First-principles data

1. CsHg3Cd3GeAs3Se12 [R3, #146]: r2SCAN+rVV10 theoretical density 5.83 g/cm^3, E_compound − E_competing phases 14 meV per atom, cohesive energy (E_coh) 2.74 eV per atom
2. CaSc3O2N2 [Cmmm, #65]: DFT-r2SCAN theoretical density 4.15 g/cm^3, E_compound − E_competing phases 82 meV per atom, cohesive energy (E_coh) 6.35 eV per atom, density of states at the Fermi energy 0.18 per eV per atom
3. divanadium pentoxide [C2/m, #12]: r2SCAN+U+rVV10 theoretical density 3.46 g/cm^3 [observed: V2O5 (Pmmn): density 3.32 g/cm³ (293 K)]
4. Pt2CuAl6 [P-3m1, #164]: DFT-r2SCAN theoretical density 6.80 g/cm^3, E_compound − E_competing phases 3 meV per atom, cohesive energy (E_coh) 4.80 eV per atom, density of states at the Fermi energy 0.34 per eV per atom